pyrite-type CuSe₂ | r2SCAN meta-GGA | electrical resistivity due to phonon scattering at room temperature in the direction of highest conductivity, calculated with r²SCAN 53.44 micro-ohm cm | ratio of the largest to the smallest principal resistivity calculated with r2SCAN 1.00 | phonon contribution to the resistivity at 77 K (Ziman formula, r2SCAN meta-GGA) 10.52 micro-ohm cm | temperature coefficient of resistivity (TCR) due to electron-phonon scattering at room temperature, calculated with r2SCAN 0.348 % per K | r2SCAN Drude scattering time τ at room temperature 6.4 fs | unscreened plasma frequency ω_p from the r²SCAN functional 3.80 eV [measured: CuSe2 (phase not stated): plasma energy 5.4 eV (approximate, free-carrier part with interband transitions removed, reflectivity Drude-oscillator fit)]
Zr3TaC4 (Pm-3m) | r2SCAN meta-GGA | electrical resistivity due to phonon scattering at room temperature in the direction of highest conductivity, calculated with r²SCAN 20.36 micro-ohm cm
Ga₃Cu₂Mg (Immm) | r2SCAN meta-GGA | electrical resistivity due to phonon scattering at room temperature in the direction of highest conductivity, calculated with r²SCAN 11.31 micro-ohm cm
Cu₄SrP₃ (P4/mmm) | r2SCAN meta-GGA | electrical resistivity due to phonon scattering at room temperature in the direction of highest conductivity, calculated with r²SCAN 19.53 micro-ohm cm | ratio of the largest to the smallest principal resistivity calculated with r2SCAN 1.06 | phonon contribution to the resistivity at 77 K (Ziman formula, r2SCAN meta-GGA) 3.29 micro-ohm cm | temperature coefficient of resistivity (TCR) due to electron-phonon scattering at room temperature, calculated with r2SCAN 0.367 % per K | r2SCAN Drude scattering time τ at room temperature 13.7 fs | unscreened plasma frequency ω_p from the r²SCAN functional 4.20 eV
Nb2InC MAX phase (P63/mmc) | r2SCAN meta-GGA | electrical resistivity due to phonon scattering at room temperature in the direction of highest conductivity, calculated with r²SCAN 20.02 micro-ohm cm
Zr₃Y₅N₈ (R3̄m) | r2SCAN meta-GGA | electrical resistivity due to phonon scattering at room temperature in the direction of highest conductivity, calculated with r²SCAN 14.77 micro-ohm cm
HfSc₂Se₄ (Cmmm) | r2SCAN meta-GGA | electrical resistivity due to phonon scattering at room temperature in the direction of highest conductivity, calculated with r²SCAN 45.11 micro-ohm cm | ratio of the largest to the smallest principal resistivity calculated with r2SCAN 1.73 | phonon contribution to the resistivity at 77 K (Ziman formula, r2SCAN meta-GGA) 12.22 micro-ohm cm | temperature coefficient of resistivity (TCR) due to electron-phonon scattering at room temperature, calculated with r2SCAN 0.349 % per K | r2SCAN Drude scattering time τ at room temperature 4.8 fs | unscreened plasma frequency ω_p from the r²SCAN functional 4.04 eV
PtHoGe (Pnma) | r2SCAN meta-GGA | electrical resistivity due to phonon scattering at room temperature in the direction of highest conductivity, calculated with r²SCAN 23.86 micro-ohm cm | ratio of the largest to the smallest principal resistivity calculated with r2SCAN 1.98 | phonon contribution to the resistivity at 77 K (Ziman formula, r2SCAN meta-GGA) 6.83 micro-ohm cm | temperature coefficient of resistivity (TCR) due to electron-phonon scattering at room temperature, calculated with r2SCAN 0.347 % per K | r2SCAN Drude scattering time τ at room temperature 8.3 fs | unscreened plasma frequency ω_p from the r²SCAN functional 4.15 eV
BaZn (Pnma) | r2SCAN meta-GGA | electrical resistivity due to phonon scattering at room temperature in the direction of highest conductivity, calculated with r²SCAN 87.13 micro-ohm cm
Sc₃GeN₂ (P6₃/mmc) | r2SCAN meta-GGA | electrical resistivity due to phonon scattering at room temperature in the direction of highest conductivity, calculated with r²SCAN 23.23 micro-ohm cm | ratio of the largest to the smallest principal resistivity calculated with r2SCAN 9.51 | phonon contribution to the resistivity at 77 K (Ziman formula, r2SCAN meta-GGA) 6.84 micro-ohm cm | temperature coefficient of resistivity (TCR) due to electron-phonon scattering at room temperature, calculated with r2SCAN 0.356 % per K | r2SCAN Drude scattering time τ at room temperature 11.1 fs | unscreened plasma frequency ω_p from the r²SCAN functional 3.64 eV
BaCu2As2 (I4/mmm) | r2SCAN meta-GGA | electrical resistivity due to phonon scattering at room temperature in the direction of highest conductivity, calculated with r²SCAN 40.60 micro-ohm cm | ratio of the largest to the smallest principal resistivity calculated with r2SCAN 2.23 | phonon contribution to the resistivity at 77 K (Ziman formula, r2SCAN meta-GGA) 10.77 micro-ohm cm | temperature coefficient of resistivity (TCR) due to electron-phonon scattering at room temperature, calculated with r2SCAN 0.343 % per K | r2SCAN Drude scattering time τ at room temperature 5.3 fs | unscreened plasma frequency ω_p from the r²SCAN functional 4.31 eV
MoSi2-type ZnTi₂ | r2SCAN meta-GGA | electrical resistivity due to phonon scattering at room temperature in the direction of highest conductivity, calculated with r²SCAN 41.56 micro-ohm cm